Computed values

- InGa2AlSe6 [Cm]: PBE energy of formation -0.56 eV/atom
- Al2AsSb [#156]: PBEsol mean electron mass 0.12 m_e
- Hf3TaC4 [Pm-3m]: MACE-MPA-0 (machine-learned potential) bulk modulus 309 GPa
- LaScRu2O6 [#146]: PBE density 6.542 g/cm³, mean distance to the nearest neighbour 2.089 Å, lattice constant a 5.478 Å, lattice constant c 14.12 Å, mean distance from the Sc site to its 6 nearest neighbours 2.152 Å
- Co2HfSi2 [#139], pressure: 4 GPa: PBE lattice constant a 3.709 Å, lattice constant c 9.581 Å, density 8.881 g/cm³, mean distance to the nearest neighbour 2.358 Å, shortest distance from Hf to its first shell of neighbours 2.866 Å, longest distance from Hf to its first shell of neighbours 3.029 Å
- TiPdSi2 [#11], (100)-plane biaxial strain: +1.2%: PET-OMAD-S (machine-learned potential) volume 14.7 Å³/atom
- HfTi4N5 [R-3m]: SevenNet-l3i5 (machine-learned potential) energy of formation -1.76 eV/atom
- GeSiO4 [#14], +1% [010] uniaxial strain: PBEsol calculated smallest direct gap 2.973 eV